InGaZnO4 in a low-density amorphous state at 5.24 g/cm³, Ga atom (bonded to 4 O at 1.81 to 1.87 Å), quenched sample no. 8, free of defects | r2SCAN with semicore states (remark: such values missed their lab check; a learned potential made the glass) | ⁷¹Ga QCC (C_Q): 17.7 MHz